When the reaction aniline → NHPh* + H* (by N-H scission) on hydroxylated m-HfO2(-111) (2.3 terminal OH/nm², 2.3 bridging OH/nm²) (simulation cell cross-section 1.31 nm²) is calculated with r2SCAN+rVV10 (remark: this method missed its lab check on barriers; the reference surface relaxed to a lower form; the surface rearranged as it relaxed), the saddle-point energy relative to the isolated reactants is -0.76 eV. We ran LAK on r2SCAN geometries on a Ga atom (bonded to 4 O; 2.35 Å from the defect) at interstitial H (charge +1; as a hydroxyl; nearest metals Ga at 2.4 Å, Zn at 2.5 Å, In at 2.7 Å, Ga at 2.8 Å and In at 3.1 Å) in InGaZnO4 with an amorphous structure (remark: such values missed their lab check; a learned potential made the glass) and found that its C_Q(⁷¹Ga) is 22.4 MHz. We ran HSE06 on a vacancy of Si next to interstitial O in diamond cubic Si [Fd-3m] (charge +1, spin 1/2, about C2v symmetry, nucleus: Si with 4 Si at 2.35 Å, 3.86 Å from the atom with the most spin, mean of 2 alike) (remark: the isotropic part lacks core polarization) and found that its ²⁹Si HFC A_xx (principal value of smallest magnitude) is -7.51 MHz, its median-magnitude eigenvalue of A(²⁹Si) is -9.43 MHz and its ²⁹Si principal hyperfine coupling constant of largest magnitude is -10.6 MHz. When initially bare TiN(100) with 5.6 N per nm² removed and 2 O put in place of each (0.71 nm^2 surface supercell) is calculated with r2SCAN+rVV10 (remark: a rebuilt layer, which a real surface needn't reach), the mean QTAIM (Bader) atomic charge of added O bonded to 2 Ti is -1.07 e and the average O-Ti distance for added O with 2 bonded Ti neighbors is 1.842 Å. We ran r2SCAN+rVV10 on layered hexagonal phase of GaN containing magnesium at 33.3% and niobium at 16.7% of the cation sites, constrained to stay flat (fully relaxed Ga24Mg16Nb8N48 supercell, one special quasi-random structure) (remark: not checked against measurements) and found that its energy difference from the wurtzite phase, E − E_wurtzite is 115.2 meV per formula unit. We ran PBE0-D3(BJ) on gaseous Li(dmae) (dmae: 2-dimethylaminoethoxo) and found that its permanent dipole moment is 5.48 D, its energy of the highest occupied molecular orbital is -5.35 eV, its calculated HOMO–LUMO gap is 4.72 eV, its zero-point vibrational energy (ZPVE) is 379.7 kJ/mol, its standard molar entropy at 298 K is 359 J/(mol K) and its harmonic wavenumber of the strongest infrared band is 1164 cm-1. We ran LAK on r2SCAN geometries on an O atom (bonded to 1 In, 1 Ga and 1 Zn; 3.60 Å from the defect) at interstitial H (charge +1; as a hydroxyl; nearest metals Ga at 2.4 Å, Ga at 2.5 Å, Ga at 2.5 Å, Ga at 2.7 Å and In at 3.2 Å) in amorphous oxide with a metal composition of In:Ga:Zn = 1:3:2 (remark: such values missed their lab check; a learned potential made the glass) and found that its electric quadrupole coupling constant C_Q of the O-17 nucleus is -5.22 MHz. We ran LAK on r2SCAN geometries on an O atom (bonded to 4 Zn; 3.07 Å from the defect) at an O vacancy holding two H (charge 0; as two H on metals; the missing O was bonded to 1 In and 3 Zn; nearest metals Zn at 2.0 Å, Zn at 2.1 Å, In at 2.4 Å, Zn at 2.6 Å and Zn at 2.6 Å) in a-In-Zn-O (cation ratio In:Zn = 1:5) (remark: such values missed their lab check; a learned potential made the glass) and found that its electric quadrupole coupling constant C_Q of the O-17 nucleus is 3.21 MHz. We ran HSE06 on r2SCAN geometries on the three-layer twin on (111) in AlP [F-43m, no. 216] (two-interface total) and found that its −eΔφ across the fault, going toward the cation face (φ = electrostatic potential) is 0.072 eV. We ran HSE06 on a C substitutional on Hf in HfZrO4 [P2_1, no. 4] (alloy with ordered site occupancies) and found that its closest carbon–oxygen distance, charge state 0 is 1.26 Å, its off-center displacement of C (charge state 0) is 1.27 Å, its closest carbon–oxygen distance, charge state -2 is 1.29 Å, its off-center displacement of C (charge state -2) is 1.64 Å, its closest carbon–oxygen distance, charge state -4 is 1.38 Å and its off-center displacement of C (charge state -4) is 1.65 Å. We ran DLPNO-CCSD(T)/CBS//B3LYP-D4 plus ωB97M-V/SMD solvation on the aqueous reaction H2O2 + H16OSi10 (SMILES O[SiH]1[SiH]2[SiH2][SiH]3[SiH2][SiH]([SiH2]2)[SiH2][SiH]1[SiH2]3) → H2O + H16O2Si10 (SMILES O[Si]1(O)[SiH]2[SiH2][SiH]3[SiH2][SiH]([SiH2]2)[SiH2][SiH]1[SiH2]3) (1 mol dm⁻³ in pure water, undissociated forms, no explicit solvent) (remark: checked against only a few measurements) and found that its free-energy change ΔG from reactants to products at 25 °C is -441.9 kJ/mol. We ran HISS on (N2)_i in a-InGaO (In:Ga = 1:5) (site next to a void, relaxing at q = 0 to an N2 molecule with no N–metal bonds, Fermi level at the CBM, referenced to gas-phase N2) (remark: a learned potential made the glass; not checked against measurements; without dispersion; one site in one model) and found that its E_form, charge state 0 is 0.76 eV.